atomic H adsorbed on Si0.5Ge0.5(100)-(2×1), with one Cl on each dimer atom, 0.82 adsorbates per nm²
functional: HSE06-D3//r2SCAN+rVV10
remark: not checked against measurements; one random arrangement of the alloy; a bond of the surface opens
electronic adsorption energy ΔE_ads, exothermic negative: -1.44 eV
adsorption energy E_ads, with ½ E(H2) as the adsorbate reference: 0.83 eV

O-site Cl dopant in amorphous InGaZnO (In/Ga/Zn = 2/3/1), O site, original bond lengths 1.83 Å (Ga), 2.01 Å (In), 2.33 Å (In), Fermi energy at the CBM, relative to ½Cl2 and ½O2
functional: DD-PBE0
remark: a learned potential made the glass; not checked against measurements; one site in one model; the ion has left its site, so it's more like an interstitial near a neutral vacancy
E^f (q = -1): 2.06 eV

W, pair made of a W vacancy and substitutional Cu, in the lowest-energy configuration along its migration path
functional: GGA-PBEsol
remark: this method missed its lab check
V_rel: -8.6 Å³

baddeleyite-type HfO2, pair made of the O self-interstitial and a substitutional Si impurity at the Hf site, charge 0, on the O site with 4 Hf at 2.14 to 2.25 Å, atom: O with 1 O at 1.44 Å, 1 Si at 1.83 Å and 2 Hf at 2.30 to 2.74 Å, part of the defect
functional: HSE06 ΔSCF on r2SCAN geometries
remark: such values missed their lab check
O 1s XPS chemical shift vs. the mean of all oxygen sites in the defect-free crystal: 2.76 eV

fcc Rh(110) with one adsorbed N atom per cell, 123 Å² surface cell
functional: r²SCAN
mean Rh-N bond length between added atoms and substrate: 1.79 Å

LaF3(0001), ligand transfer F* + AlCl(CH3)2 → Cl* + AlF(CH3)2, which hands Cl to a top La atom (originally bonded to 9 F), 1.33 nm² cell
functional: transition-state theory on r2SCAN+rVV10
remark: this method missed its lab check on barriers; a higher saddle may lie on the way; a lower path may exist; the products lie above the transition state; the saddle may be that of another motion
log10 of the surface reaction rate constant in s⁻¹ at 150 °C, from the adsorbed state: 6.3
log10 of the surface reaction rate constant in s⁻¹ at 250 °C, from the adsorbed state: 7.6
log10 of the surface reaction rate constant in s⁻¹ at 350 °C, from the adsorbed state: 8.5

a parallel bilayer of CdI2-type PbCl2 on InSe sliding from AbbA BcA to AbbA CaB stacking, sites lettered from the bottom, anions in capitals, strained to a common lattice
functional: LDA
remark: not checked against measurements
lattice constant: 4.011 Å
Δ(V_vac,top − V_vac,bottom): -64.2 mV
reversible 2D polarisation P⊥ (half the absolute change in perpendicular dipole moment per unit area): 0.284 pC/m
sliding barrier (out of AbbA CaB stacking): 25.16 meV per unit cell
sliding barrier per area (out of AbbA CaB stacking): 1.805 meV/Å²
sliding barrier (out of AbbA BcA stacking): 14.73 meV per unit cell

bare Ru(0001), reaction Zr(NMe2)4 → C8H23N4Zr* + H* (by C-H scission; Zr(NMe2)4 = tetrakis(dimethylamido)zirconium), 1.01 nm² cell
functional: r2SCAN+rVV10
remark: this method missed its lab check on barriers; crowded by its periodic images
ETS − EIS, with the adsorbed state as initial state (IS): 0.42 eV
ETS relative to the separated reactants: -3.69 eV

O-vacancy defect near the interface of an amorphous HfO2 film on amorphous InGa3Zn2O8, 1.0 Å into the amorphous HfO2 from interface 1, total charge +2, reaction: H in the O vacancy + H on a nearby anion → the vacancy + H2
functional: HISS + transition-state theory with a kT/h prefactor
remark: one path at one site in one model; the H2 is bound to the site; the reactants have a lower arrangement; not checked against measurements
log₁₀ of the forward reaction rate (s⁻¹) including zero-point energy at 125 °C: 4.9
log₁₀ of the forward reaction rate (s⁻¹) including zero-point energy at 400 °C: 8.4

normally bonded Si-Si pair near the interface between SiO2 and the (001) face of Si0.5Ge0.5 constrained to the Si in-plane lattice parameter, 1.6 Å into the Si0.5Ge0.5 from interface 1, total charge 0, reaction: among the atoms of Si-Si + H2O, a step that breaks Si-Si and O-H and forms Si-O, Si-H and Si-O
functional: HSE06
remark: one path at one site in one model; a more direct path may be much lower; not checked against measurements
ΔE‡ (forward): 2.54 eV
back-reaction barrier, Eb,rev: 2.21 eV

SrPt3Al2 (P6/mmm), r2SCAN structure
functional: r2SCAN with spin–orbit coupling + Boltzmann transport with a constant mean free path
remark: the same calculation in r2SCAN missed its lab check; so anisotropic that a polycrystal's value can lie far from the mean
nH(295 K) from the magnitude of the mean Hall coefficient: 2.50 ×10²² cm⁻³
Hall mobility per nm of mean free path at 295 K: 1.39 cm²/(V s)

clean RuAl(110) slab, etch step CCl4(g) → CCl3 (on 1 Ru) + Cl (on 1 Ru), where the CCl3 is held only through its Cl, with no bond from its C to the surface (CCl4 breaking its C-Cl bond), simulation cell with a 1.00 nm² cross-section parallel to the surface
functional: RPBE//r2SCAN+rVV10
remark: not checked against measurements; its electronic state is in doubt; r2SCAN+rVV10's magnetism here may be an artefact
energy of adsorption before the reaction step (negative if bound): -0.19 eV

GaAl7N8 (Cm), interstitial Ni, an ordered alloy
functional: HSE06
remark: a lower state may be missing; a charge may not be stable; a further charge may be stable; this method missed its lab check
lowest value of q among the stable charge states: -2 e

beta-Si3N4, Al at an interstitial site
functional: HSE06
remark: a lower state may be missing; a charge may not be stable; an unsure finite-size correction; the carriers may be the host's own; the host's gap may be too narrow; this method missed its lab check
(4−/5−) defect level above the top of the valence band: 5.47 eV
(4−/5−) defect level below the bottom of the conduction band: 0.30 eV

gas-phase electron-impact dissociative ionization e + GeF2Br → GeF2⁺ + Br + 2e
functional: B2GP-PLYP-D3(BJ)//ωB97X-D3(BJ)
remark: not checked against measurements
thermochemical reaction threshold ΔE(0 K): 12.59 eV

clean Si(001)-2×1 treated in a periodic cell of four dimers, neutral Sb atom on Si's site, cell cross-section 1.18 nm² parallel to the surface
functional: HSE06-D3(BJ)//r2SCAN+rVV10
remark: r2SCAN+rVV10 missed its lab check
energy of the atom in the outermost layer relative to the ninth layer: -1.66 eV
energy of the atom in the second layer relative to the ninth layer: -0.57 eV
E(layer 3, between dimer rows) − E(layer 9): -0.50 eV
E(layer 3, under a dimer row) − E(layer 9): -0.24 eV
energy change on moving the atom from the ninth to the fourth layer, between dimer rows: -0.47 eV
layer-9-to-layer-4 segregation energy, beneath-dimer-row position, negative values favour segregation: -0.36 eV